Formula & Space group & Method & Result \\
\hline
dilithium molybdate & P63, No. 173 & PBE & magnetic moment 0.0 Bohr magnetons per atom \\
GdFeB2 & Pnma, No. 62 & r2SCAN & ρ_calc 8.23 g/cc; cohesive energy of the solid 5.64 eV per atom; density of states at the Fermi energy 0.15 per eV per atom \\